First-principles data

| crystal | system | method | result |
|---|---|---|---|
| white tin (elemental tin) | - | r2SCAN | density of states within about 0.2 eV of the Fermi level 0.458 states/eV per atom; mean Fermi velocity 13.13 10⁵ m/s |
| ordered In0.5Ga0.5Te | 2D sheet | PBEsol | lowest optical phonon at the zone centre (negative if imaginary) 36.91 cm⁻¹ |